First-principles data

BEEF-vdW run on (010)-oriented VNiSi surface (Pnma), 3.5 Å film finished: magnetization M = 0.32 Bohr magnetons per atom
DFT (PBEsol) run on Y₂ScGa₂ (P4/mbm), neutral Sc monovacancy (V_Sc), 30-atom cell finished: D(E) averaged from about 0.4 eV below to about 0.4 eV above EF = 1.014 states/eV per atom